Simulation summary

GGA-PBEsol gives the (001) surface of Al2GeO5 in Cmcm (4.7 Å film) a surface energy of 1.85 J m-2.
r²SCAN+SOC gives a (10-10)-oriented surface of 211 MAX phase AlTa2C (film thickness 5.3 Å) (remark: doubtful: it includes the strain energy of another functional's geometry) a surface energy of 2.85 J m-2.